First-principles data

At the PBEsol level, hexagonal PtTi₃C₂ (P6₃/mmc, No. 194) shows a density of electronic states g(E) within roughly 0.4 eV on either side of the Fermi level of 0.542 states/eV per atom.
According to r2SCAN, orthorhombic Bi₂CuAgSr₂ (Amm2, No. 38) has a density of electronic states g(E) within roughly 0.4 eV on either side of the Fermi level of 0.078 states/eV per atom.
At the PBEsol level, an Ag-on-Au substitution in tetragonal InAuNi₂ (P4/mmm, No. 123) (1 out of 8) (remark: doubtful: the average over energy may be far from the value at the Fermi level itself, and can even change the other way) shows a density of electronic states g(E) within roughly 0.4 eV on either side of the Fermi level of 0.572 states/eV per atom.
According to r2SCAN+rVV10, an Al-on-Sn substitution in cubic SnFeNb₆ (Pm3̄, No. 200) (1 out of 4) has a density of electronic states g(E) within roughly 0.4 eV on either side of the Fermi level of 0.919 states/eV per atom.
At the HSE06 level, a neutral Ga-on-Sb antisite (next to 4 In) in monoclinic Ga₂In₄As₃Sb₃ (Pm, No. 6) (24 atoms/cell) shows a density of electronic states g(E) within roughly 0.4 eV on either side of the Fermi level of 0.126 states/eV per atom.
According to r2SCAN+SOC, a neutral Y-on-In antisite in cubic InNi₄Y (F4̄3m, No. 216) (24 atoms/cell) has a density of electronic states g(E) within roughly 0.4 eV on either side of the Fermi level of 0.737 states/eV per atom.
At the rVV10 level, an I-on-Te substitution (site 2 of 3) in monoclinic ordered Hf₀.₅Zr₀.₅Se₀.₅Te₁.₅ (Cm, No. 8) (1 out of 18) shows a density of electronic states g(E) within roughly 0.4 eV on either side of the Fermi level of 0.314 states/eV per atom.
According to r2SCAN+SOC, a neutral V-on-Sn antisite in V3Sn (P4/mmm) (32-atom cell) has a density of electronic states g(E) within roughly 0.4 eV on either side of the Fermi level of 0.924 states/eV per atom.
At the HSE06 level, hexagonal PtLa₂Se (P6₃/mmc, No. 194) shows a density of electronic states g(E) within roughly 0.4 eV on either side of the Fermi level of 0.488 states/eV per atom.
According to r2SCAN, a neutral In-on-Cu antisite (site 1 of 4) in Cu8In3Sn (P3m1) (36-atom cell) has a density of electronic states g(E) within roughly 0.4 eV on either side of the Fermi level of 0.252 states/eV per atom.
At the WC level, Be4B (P4/nmm) shows a density of electronic states g(E) within roughly 0.4 eV on either side of the Fermi level of 0.090 states/eV per atom.
According to PBEsol, a Ru-on-Co substitution in a sheet of CoO₂ (1 out of 12) (remark: doubtful) has a density of electronic states g(E) within roughly 0.4 eV on either side of the Fermi level of 0.774 states/eV per atom, a spin polarization around the Fermi energy of -48.67 %, a M_tot per cell of 6.944 μB and a highest spin moment of any atom of 1.201 μB.
At the PBEsol level, a Ga-on-Al substitution (site 4 of 7) in monoclinic Al₄W (Cm, No. 8) (1 out of 24) shows a density of electronic states g(E) within roughly 0.4 eV on either side of the Fermi level of 0.334 states/eV per atom.
At the MS1 level, trigonal Zn₂AgSr₃Ba₃ (P31m, No. 157) shows a density of electronic states g(E) within roughly 0.4 eV on either side of the Fermi level of 1.230 states/eV per atom.
According to SOGGA, Nb substituting for Ti in Ti3Ir2In3 (P-62m) (1 in 9) has a density of electronic states g(E) within roughly 0.4 eV on either side of the Fermi level of 0.551 states/eV per atom.
According to SCAN+rVV10, tetragonal Sn₂Sc₂Mg (P4/mbm, No. 127) has a density of electronic states g(E) within roughly 0.4 eV on either side of the Fermi level of 0.481 states/eV per atom.
According to r2SCAN+SOC, a neutral La-on-Pt antisite (site 1 of 3) in tetragonal ordered LaPt₂Ge₀.₅Si₁.₅ (P4̄m2, No. 115) (30 atoms/cell) has a density of electronic states g(E) within roughly 0.4 eV on either side of the Fermi level of 0.425 states/eV per atom.
According to SOGGA, tetragonal Ga₅PdLa (P4/mmm, No. 123) has a density of electronic states g(E) within roughly 0.4 eV on either side of the Fermi level of 0.421 states/eV per atom.
At the HSE12s level, an Ag-on-Cu substitution in monoclinic Al₇Cu₂Hf₃ (C2/m, No. 12) (1 out of 6) shows a density of electronic states g(E) within roughly 0.4 eV on either side of the Fermi level of 0.300 states/eV per atom.
At the LDA level, a neutral In-on-Co antisite in hexagonal In₂CuCo (P6/mmm, No. 191) (36 atoms/cell) shows a density of electronic states g(E) within roughly 0.4 eV on either side of the Fermi level of 0.673 states/eV per atom, a spin polarization around the Fermi energy of -45.37 %, a M_tot per cell of 6.476 μB and a highest spin moment of any atom of 0.904 μB.
At the r2SCAN level, the neutral Ge vacancy (10-fold site) in hexagonal Ni₆LaGe₄ (P6̄m2, No. 187) (33 atoms/cell) shows a density of electronic states g(E) within roughly 0.4 eV on either side of the Fermi level of 0.597 states/eV per atom.
According to HSE06, orthorhombic SrBaSi₃ (Amm2, No. 38) has a density of electronic states g(E) within roughly 0.4 eV on either side of the Fermi level of 0.380 states/eV per atom.
At the r2SCAN level, a neutral Ag-on-Mo antisite (8-fold site) in orthorhombic AgMo₃ (Cmmm, No. 65) (36 atoms/cell) shows a density of electronic states g(E) within roughly 0.4 eV on either side of the Fermi level of 0.665 states/eV per atom.
At the LDA level, neutral interstitial O in tetragonal Ag₂LaO₄ (I4₁/a, No. 88) (28 atoms/cell) shows a density of electronic states g(E) within roughly 0.4 eV on either side of the Fermi level of 0.403 states/eV per atom.